DFT results

When the (F_O–La_Hf) defect complex in Hf1 O2 (Pca2₁, no. 29) (charge -1, spin 1/2, on the O site with 3 Hf at a mean 2.10 Å, about C1 symmetry, nucleus: Hf with 6 O at 2.07 to 2.40 Å and 1 F at 2.15 Å, with the most spin) is calculated with DD-PBE0 on HSE06 geometries (remark: this charge is never the stable one; the electron may be partly the host's own), the net spin on the atom (in its Voronoi cell) is 0.274 electrons.
We ran hybrid DFT (HSE06) on the (Be_Si–Be_Si) defect complex in 4H-SiC (4H polytype, charge -1, spin 1/2, on the hexagonal site of Si and the hexagonal site of Si, about C1 symmetry, nucleus: Si with 4 C at 1.86 to 1.90 Å, 1.86 Å from the atom with the most spin) and found that its net spin on the atom (in its Voronoi cell) is 0.004 electrons, its net s spin on the atom (in its PAW sphere) is -0.003 electrons, its net p spin on the atom (in its PAW sphere) is -0.006 electrons and its net d spin on the atom (in its PAW sphere) is 0.009 electrons.